- Hg4Te3Se [Pmn21]: r2SCAN+rVV10 calculated density 7.89 g/cm³, formation energy with respect to competing phases 16 meV per atom, cohesive energy of the solid 1.82 eV per atom, N(E<sub>F</sub>) 0.00 per eV per atom
- zinc sulfate (ZnSO<sub>4</sub>) [I-4, tetragonal]: r²SCAN calculated density 2.99 g/cm³, formation energy with respect to competing phases 15 meV per atom, cohesive energy of the solid 4.18 eV per atom [observed: ZnSO4 (Pnma): density 3.8 g/cm³, cohesive energy 2389 kJ/mol (atomisation enthalpy at 298 K)]
- trigonal lithium potassium sulfate: r2SCAN+rVV10 calculated density 2.45 g/cm³, formation energy with respect to competing phases -4 meV per atom, cohesive energy of the solid 4.52 eV per atom [observed: KLiSO4 (hexagonal, P63): density 2.39 g/cm³]
- BeO<sub>2</sub>Zn [Pmc2<sub>1</sub>, orthorhombic]: r²SCAN calculated density 4.87 g/cm³, formation energy with respect to competing phases 60 meV per atom, cohesive energy of the solid 4.98 eV per atom
- hexagonal Zn2GdKGe2 [P63/mmc]: r²SCAN calculated density 5.42 g/cm³, formation energy with respect to competing phases 52 meV per atom, cohesive energy of the solid 3.02 eV per atom, N(E<sub>F</sub>) 0.35 per eV per atom
- B<sub>2</sub>CrO<sub>6</sub>Y [R-3, rhombohedral]: r²SCAN calculated density 4.22 g/cm³, formation energy with respect to competing phases 14 meV per atom, cohesive energy of the solid 6.64 eV per atom
- GdNi<sub>2</sub>P<sub>2</sub> [I4/mmm, tetragonal]: r²SCAN calculated density 7.91 g/cm³, formation energy with respect to competing phases -15 meV per atom, cohesive energy of the solid 5.09 eV per atom, N(E<sub>F</sub>) 0.31 per eV per atom
- CoCs<sub>3</sub>I<sub>5</sub> [Pnma, orthorhombic]: r2SCAN+U+rVV10 calculated density 4.37 g/cm³, formation energy with respect to competing phases -3 meV per atom
- AlInO<sub>3</sub> [R3c, rhombohedral]: r²SCAN calculated density 6.20 g/cm³, formation energy with respect to competing phases 60 meV per atom, cohesive energy of the solid 5.42 eV per atom
- lanthanum tungsten nitride (LaWN<sub>3</sub>) [R3c, rhombohedral]: r²SCAN calculated density 9.35 g/cm³, formation energy with respect to competing phases -93 meV per atom, cohesive energy of the solid 6.47 eV per atom
- CoO<sub>7</sub>Si<sub>2</sub>Sr<sub>2</sub> [C2/c, monoclinic]: r2SCAN+U calculated density 4.08 g/cm³, formation energy with respect to competing phases 29 meV per atom
- MnCr2O4 [Fd-3m]: r2SCAN+U calculated density 4.91 g/cm³, formation energy with respect to competing phases -46 meV per atom [observed: density 4.952 g/cm³ (spinel, X-ray)]
- B<sub>2</sub>C<sub>3</sub>Ni<sub>2</sub>Th<sub>3</sub> [I4/mmm, tetragonal]: r²SCAN calculated density 10.01 g/cm³, formation energy with respect to competing phases 7 meV per atom, cohesive energy of the solid 6.77 eV per atom, N(E<sub>F</sub>) 0.44 per eV per atom
- AsInTe<sub>3</sub> [P2<sub>1</sub>/m, monoclinic]: vdW-DF-cx calculated density 6.54 g/cm³, formation energy with respect to competing phases 3 meV per atom, N(E<sub>F</sub>) 0.13 per eV per atom
- CuFeZn [P4/nmm, tetragonal]: r²SCAN calculated density 8.32 g/cm³, formation energy with respect to competing phases 75 meV per atom, cohesive energy of the solid 3.34 eV per atom, N(E<sub>F</sub>) 0.44 per eV per atom
- TiMo3N4 [Pm-3m]: r²SCAN calculated density 8.07 g/cm³, cohesive energy of the solid 5.68 eV per atom, N(E<sub>F</sub>) 0.55 per eV per atom
- O<sub>9</sub>YZr<sub>4</sub> [P1, triclinic]: r²SCAN calculated density 5.77 g/cm³, formation energy with respect to competing phases 83 meV per atom, cohesive energy of the solid 7.39 eV per atom
- B<sub>2</sub>CaO<sub>6</sub>Ti [R-3, rhombohedral]: r²SCAN calculated density 3.27 g/cm³, formation energy with respect to competing phases 4 meV per atom, cohesive energy of the solid 6.64 eV per atom
- palladium sulfite (PdSO<sub>3</sub>) [P2<sub>1</sub>/m, monoclinic]: vdW-DF3-opt2 calculated density 4.32 g/cm³, formation energy with respect to competing phases 80 meV per atom
- ScGeSe3 [R-3]: r²SCAN calculated density 4.53 g/cm³, formation energy with respect to competing phases 12 meV per atom, cohesive energy of the solid 4.21 eV per atom
- MnNi4Ga3 [R-3m]: r²SCAN calculated density 8.64 g/cm³, formation energy with respect to competing phases 26 meV per atom, cohesive energy of the solid 4.17 eV per atom, N(E<sub>F</sub>) 0.44 per eV per atom
- calcite-type iron borate: r2SCAN+U calculated density 4.23 g/cm³, formation energy with respect to competing phases -20 meV per atom [observed: density 4.28 g/cm³ (trigonal, 298 K, X-ray density)]
- Fe<sub>3</sub>Ge<sub>8</sub>Mn [P4/mmm, tetragonal]: r²SCAN calculated density 7.14 g/cm³, formation energy with respect to competing phases 177 meV per atom, cohesive energy of the solid 3.90 eV per atom, N(E<sub>F</sub>) 0.56 per eV per atom
- RbBi2 [Fd-3m]: r²SCAN calculated density 7.49 g/cm³, formation energy with respect to competing phases -33 meV per atom, cohesive energy of the solid 2.12 eV per atom, N(E<sub>F</sub>) 0.41 per eV per atom